Calculated properties

Within r2SCAN meta-GGA, Ir4In3Pb3 (P2/m) is found to have a formation energy of 0.04 eV per atom. Fe₄CoNi₁₅ (P4/mmm, no. 123) was studied in SevenNet-l3i5 (machine-learned potential), where its lowest optical phonon at the zone centre (negative if imaginary) equals 66.72 cm⁻¹. Within HSE06 hybrid DFT, ZrPtS₃Se (Pm, no. 6) is found to have a computed band gap of 1.40 eV. HfAl₂F₈ (C2/m, no. 12) (ε_biax = +2% in the (010) plane) was studied in TM (remark: doubtful), where its electron effective mass equals 7.24 electron masses. Within MACE-MPA-0 (machine-learned potential), NaBaOH (P4/nmm, no. 129) is found to have a formation energy of -1.38 eV per atom. Sr₂PtZn (P2₁/m, no. 11) was studied in PET-OMat-S (machine-learned potential), where its shear modulus (Hill average) equals 16.59 GPa, its Young's modulus (Hill average) equals 42.42 GPa, its Poisson's ratio (Hill average) equals 0.278, its longitudinal speed of sound in a polycrystal equals 2.951 km/s, its transverse speed of sound in a polycrystal equals 1.636 km/s and its elastic Debye temperature equals 176.2 K. Within r2SCAN meta-GGA, Ag₂CdZn₃Ga₂S₈ (P1, no. 1) (uniaxially strained by +1.5% along [010]) is found to have a longest distance from Cd to its first shell of neighbours of 2.544 Å and a mean transverse strain of -0.479 %. Within r2SCAN meta-GGA, AgCuZn4 (C2/m) (-4.5% biaxial strain in the (100) plane, other dimensions held) is found to have a density of states within about 0.2 eV of the Fermi level of 0.189 states/eV per atom, an energy relative to the unstrained cell of 49.35 meV/atom and a mean in-plane stress, positive in tension of -14.06 GPa.